intermetallic V5Cu [Cmmm, orthorhombic]; GGA-PBEsol; DOS near EF (about ±0.2 eV) 1.208 states/eV per atom; Voigt–Reuss–Hill shear modulus 56.46 GPa; polycrystalline Young's modulus (Hill) 154.3 GPa; Voigt-Reuss-Hill Poisson ratio ν_VRH 0.366; polycrystalline longitudinal elastic wave velocity vl 6.208 km s⁻¹; transverse acoustic velocity vT in polycrystalline form 2.850 km s⁻¹
TiHfAsP [P-3m1, trigonal]; r²SCAN; elastic stiffness coefficient c33 249.0 GPa; elastic stiffness coefficient c44 129.4 GPa; Voigt-Reuss-Hill Poisson ratio ν_VRH 0.240; polycrystalline longitudinal elastic wave velocity vl 5.682 km s⁻¹; transverse acoustic velocity vT in polycrystalline form 3.322 km s⁻¹; θD from the mean sound velocity 422.4 K
Y5PdTe4 (yttrium palladium telluride), (110) slab, approximately 13 Å thick, indexed in the ordered unit cell, with S on the outermost Te sites; HSE; WF 2.85 eV
Y5S6 (yttrium sulfide) [C2/m, monoclinic], neutral H_i, in the sulfur-rich limit, using a cell of 33 atoms; r²SCAN+SOC (remark: doubtful: it includes the strain energy of another functional's geometry); E_form 0.26 eV
intermetallic CoAu3Cu2Sn6(100) surface [C2/m, monoclinic], slab thickness = 19.4 Å; GGA-PBEsol; DOS near EF (about ±0.2 eV) 0.479 states/eV per atom
La4N2O [R-3m, rhombohedral]; GGA-PBEsol (remark: without LO-TO splitting); highest optical phonon frequency at Γ 336 cm^-1
Ba3TaSn2O9 (barium tantalum tin oxide) [P2/m, monoclinic], neutral Va_Ba (site 1 of 2), 30-atom host supercell; GGA-PBEsol; DOS near EF (about ±0.4 eV) 0.004 states/eV per atom
AlGa5As2Sb4 [Pmm2, orthorhombic], Sn_Sb (site 4 of 4), substituted fraction x = 1/8; optB86b-vdW (remark: doubtful: it includes the strain energy of another functional's geometry); energy of substitution 0.66 eV
intermetallic Ti2NbIn(001) surface [Cmcm, orthorhombic], slab thickness = 7.1 Å; r²SCAN; average nearest-neighbor distance 2.723 Å; distance between the top and bottom atomic planes of the slab 4.977 Å; closest atom–atom distance 2.648 Å
ZnVO3 [P-1], (001) surface, 10.0 Å film; vdW-DF-C09; ionization potential 4.40 eV
intermetallic Pd9Au2Ag [P4/mmm, tetragonal]; GGA-PBEsol; lattice parameter a 3.916 Å; length of lattice vector c 11.80 Å
CuNi3Sn2Sb (copper nickel tin antimonide) [Cm, monoclinic], (010) face, slab thickness = 9.9 Å; DFT-LDA; DOS near EF (about ±0.2 eV) 0.612 states/eV per atom